rev-vdW-DF2 gives H transfer from adsorbed SiH3N(CH3)2 to the surface, leaving adsorbed SiH2N(CH3)2, on Si-terminated C54-TiSi2(111) already bearing 3.7 N(CH3)2 per square nanometer (surface cell area 1.36 nm²) (remark: the layer rearranges into a higher form than its reference, and a lower one may exist) a d(Si–H) at the transition state for the bond being cleaved of 2.05 Å, an abs(ν_imag) at the TS, rigid slab of 462 1/cm, a net Bader charge on the adsorbate in the activated complex of -0.95 e and a ΔE_ZPE‡ for the forward reaction of -0.05 eV.
rev-vdW-DF2 predicts that Si3H8* → SiH3SiH2SiH2* + H* on Cl-precovered, Si-terminated Mo3Si(110) (8.9 Cl/nm²) (surface cell area 1.35 nm²) (remark: the barrier may be too high, as the path starts above the reactants' lowest state; the saddle has no imaginary mode on a rigid slab; the layer rearranges into a higher form than its reference, and a lower one may exist; the barrier may be too low, as DFT didn't follow the whole path) has a d(Si–H) at the transition state for the bond being cleaved of 1.86 Å, a net Bader charge on the adsorbate in the activated complex of -0.10 e and a ΔE_ZPE‡ for the forward reaction of -0.01 eV.
rev-vdW-DF2 predicts that SiH3N(CH3)2* → SiH2N(CH3)2* + H* on Si-terminated NbSi2(10-12) with 13.7 Si/nm² preadsorbed (surface cell area 1.53 nm²) (remark: the layer has a lower arrangement that the search missed; the barrier may be too high, as the path starts above the reactants' lowest state) has a d(Si–H) at the transition state for the bond being cleaved of 1.71 Å, an abs(ν_imag) at the TS, rigid slab of 119 1/cm, a net Bader charge on the adsorbate in the activated complex of -0.15 e and a ΔE_ZPE‡ for the forward reaction of -0.09 eV.
rev-vdW-DF2 gives the splitting of surface-bound SiH2OH into surface-bound SiHOH and one hydrogen adatom on the molybdenum/silicon-terminated (110) face of tetragonal MoSi2 a d(Si–H) at the transition state for the bond being cleaved of 3.29 Å, an abs(ν_imag) at the TS, rigid slab of 513 1/cm, a net Bader charge on the adsorbate in the activated complex of -0.61 e and a ΔE_ZPE‡ for the forward reaction of -0.05 eV.